{"formula": "t-HfO2 (110) slab in vacuum (P42/nmc, 6 cation layers)", "case": "indices for (a, b, c) = (3.6, 3.6, 5.2) Å, 2 HCl(ads) per 26 Å² on each side", "xc": "LDA on r2SCAN+rVV10 geometries", "remark": "not checked against measurements; it may have no barrier to the lower form; only metastable", "surface energy (mean of both faces, relative to the crystal and free HCl at 0 K) [J/m²]": -0.25, "energy relative to the bulk monoclinic (P21/c) phase and free HCl at 0 K [meV per cation]": 46.1}
{"formula": "free-standing ZrO2 slab (parent phase: polar orthorhombic Pca21, orientation: (101), cation layers: 8)", "case": "polar direction c, 37 Å² surface cell with 1 F⁻ attached to the positive face and 1 O exchanged for F on the negative face", "xc": "PBEsol on r2SCAN+rVV10 geometries", "remark": "not checked against measurements", "surface energy (mean of both faces, relative to the crystal and free HF and H2O at 0 K) [J/m²]": 0.95, "energy relative to the bulk monoclinic (P21/c) phase and free HF and H2O at 0 K [meV per cation]": 327.8, "energy of the crystal that it was cut from relative to the bulk monoclinic (P21/c) phase [meV per cation]": 52.3, "energy change from the bare film (per pair of charges put on the faces, taking up HF and giving off H2O, negative if favorable) [eV]": -3.848, "vacuum level at the polarization's positive face minus that at its negative face [eV]": -0.64}
{"formula": "a free-standing (100) film of 6 cation layers cut from monoclinic (P21/c) Hf0.5Zr0.5O2", "case": "Hf and Zr in alternate planes, 1×2 cell, bare", "xc": "one-shot HSE06 on r2SCAN+rVV10 orbitals and geometries", "remark": "not checked against measurements", "surface energy (mean of both faces) [J/m²]": 1.72, "energy relative to the bulk monoclinic (P21/c) phase [meV per cation]": 489.7}